Calculated properties

Task: estimate the r²SCAN molecular dynamics result for the O primary knock-on atom (PKA) in SiO₂ (alpha-quartz phase, 2 bonds to Si, simulation cell of 180 atoms at 0 K, initial velocity roughly 3° from [11-20] and 22° from head-on to a bonded neighbour, O atom 4.9 Å forward along that line and 0.3 Å off it) (remark: not checked against measurements).
Answer: energy stored in the relaxed damage (after a recoil of 39.1 eV) 5.89 eV and energy stored in the relaxed damage (after a recoil of 42.8 eV) 7.74 eV

Task: estimate the HSE06 on r²SCAN geometries result for the N primary knock-on atom (PKA) in Si₃N₄ (β-Si₃N₄ structure, PKA off the threefold axes with 3 Si neighbors, 182-atom supercell, 0 K, recoil direction ~3° from [11-20] and 60° from the direction to a bonded neighbor, impact parameter 1.4 Å with the N atom 2.5 Å ahead, single trajectory, PKA energy 24.8 eV) (remark: not checked against measurements).
Answer: energy stored in the relaxed damage 10.10 eV

Task: estimate the r2SCAN result for the C primary knock-on atom (PKA) in SiC (P6₃mc) (4H stacking, struck atom on one of the non-equivalent sites with 4 Si first neighbours, 0 K cell of 192 atoms, knock-on direction [0.59 -1 0.41 -0.04], tilted 34° from the vector to a bonded neighbour, C atom 3.0 Å ahead along the recoil line and 0.4 Å off it, individual trajectory with 29.7 eV initial kinetic energy) (remark: not checked against measurements).
Answer: energy stored in the relaxed damage 11.96 eV

Q: What does HSE06 on r²SCAN geometries give for the O primary knock-on atom (PKA) in Si₂N₂O (single 20.6 eV recoil event, 200-atom sinoite supercell with a > b > c at 0 K, struck atom 2-fold coordinated by Si, momentum directed away from a bond partner and tilted approx. 3° from that bond, at 29° to the direction of a bonded atom and 99° to the c axis, initial line of flight passing 0.5 Å from the N atom 2.7 Å ahead) (remark: not checked against measurements)?
A: The energy stored in the relaxed damage is 8.52 eV.

Q: What does PBEsol on r²SCAN geometries give for the O primary knock-on atom (PKA) in Al₂O₃ (corundum structure, PKA coordinated by 4 Al, 190-atom supercell at 0 K, recoil direction [-0.77 -0.23 1 0.05], 53° from the direction to a bonded neighbor, impact parameter 0.6 Å with the O atom 2.5 Å ahead, single trajectory, PKA energy 24.8 eV) (remark: not checked against measurements)?
A: The energy stored in the relaxed damage is 10.60 eV.

Q: What does RPBE on r²SCAN geometries give for a recoiling Ge atom in Ge (Fd-3m) (bonded to 4 Ge, 144-atom cell at 0 K, kicked along [-1 -0.32 -0.49], 54° from pointing at a bonded neighbour, on a line that passes 0.6 Å from the Ge atom 4.7 Å ahead, one trajectory after a recoil of 14.3 eV) (remark: not checked against measurements)?
A: The energy stored in the relaxed damage is 4.44 eV.

Task: estimate the HSE06 on r²SCAN geometries result for the O primary knock-on atom (PKA) in MgO (Fm-3m) (struck atom bonded to 6 Mg, 20.6 eV transferred, single event, 184 atoms per cell, 0 K, initial momentum ~3° off [110] and 44° off the direction to a bonded atom, O lying 3.0 Å downrange at a lateral offset of 0.2 Å) (remark: not checked against measurements).
Answer: energy stored in the relaxed damage 9.68 eV

Task: estimate the RPBE on r²SCAN geometries result for the Al primary knock-on atom (PKA) in AlN (P6₃mc) (one trajectory in a 192-atom wurtzite supercell at 0 K, primary knock-on atom bound to 4 N and given 61.6 eV of kinetic energy, impulse approx. 3° from [11-20] and 33° from aiming at a bonded neighbour, launch line offset 0.2 Å from the Al atom 3.1 Å ahead) (remark: not checked against measurements).
Answer: energy stored in the relaxed damage 9.09 eV

Task: estimate the PBEsol on r²SCAN geometries result for the C primary knock-on atom (PKA) in C (Fd-3m) (single 32.6 eV recoil event, 4 C nearest neighbours, 184-atom supercell at 0 K, initial velocity ~3° from [100] and 52° from the vector to one of those neighbours, aimed to miss the C atom 3.5 Å ahead by 0.2 Å) (remark: not checked against measurements; run without spin, though a magnetic state lies lower).
Answer: energy stored in the relaxed damage 17.92 eV